Simulation summary

PBEsol run on α-cristobalite SiO2(101) surface with 4.9 single silanol groups per nm², band of the O-H stretch of hydrogen-bonded OH bonded to Si (the lower in wavenumber of 2 such; one mode per cell) at the reacting site after the step O-H* + SiMe3(OEt) → O-SiMe2(OEt)* + CH4, slab model with a cell area of 1.6 nm² (remark: not checked against measurements; the product may have lower forms; rough, from few k-points) finished: infrared intensity per cell, sum of the two in-plane polarizations = 1000 km/mol